DFT results

crystal	system	theory	remark	Bader charge of the attacked In [e]	Bader charge of the leaving O [e]	Bader charge of the molecule's S [e]	Bader charge of the transferred H [e]
amorphous In2O3	reaction In-O + H2S → In-SH + H-O of one molecule with one In-O bond, at one 2.1 Å bond picked as typical, with the attacked In bonded to 5 O, and the leaving O to 4 In at angles of 99°, 106° and 126° to the bond, with the molecule beside it, before it reacts	r2SCAN+rVV10	a learned potential made the glass; other bonds change too	1.89	-1.25	-0.11	0.15